## CH$_2$C* → CHC* + H* on Mo(321)
optB88-vdW//rev-vdW-DF2 results
remark: the same calculation in rev-vdW-DF2 missed its lab check
E$_a$ from the adsorbed reactant: 0.52 eV

## reaction PhEt* → cyclo[C(CHCH3)CHCHCHCHCH]* + H* on Ru(10-11), PhEt: ethylbenzene
rev-vdW-DF2 results
remark: this method missed its lab check
E$_a$ from the adsorbed reactant: 0.11 eV
transition-state energy referenced to the vapour-phase reactant: -2.70 eV